First-principles data

[HSE06 hybrid DFT] Ag on Pt's site in free-standing monolayer 1T-PtS2 (remark: such sites, shapes and spins missed their lab check): minimum Ag–S distance for defect charge -1 = 2.38 Å, net Bader charge of Ag in the -1 charge state = 0.61 e, spin magnetic moment per supercell, charge state -2 = 1 μB, minimum Ag–S distance for defect charge -2 = 2.49 Å, net Bader charge of Ag in the -2 charge state = 0.57 e
[DD-RSH-CAM] molybdenite (molybdenum(IV) sulfide) [P6_3/mmc], Ag on the Mo site (Ag_Mo) (remark: this charge state isn't settled): d_NN(Ag–S) at q = -5 = 2.53 Å, displacement of Ag from the lattice site in charge state -5 = 0.23 Å
[HSE06 hybrid DFT] zinc-blende cadmium(II) sulfide [F-43m], Ag on the Cd site (Ag_Cd): d_NN(Ag–S) at q = 0 = 2.50 Å, displacement of Ag from the lattice site in charge state 0 = 0.02 Å, d_NN(Ag–S) at q = -1 = 2.54 Å, displacement of Ag from the lattice site in charge state -1 = 0.02 Å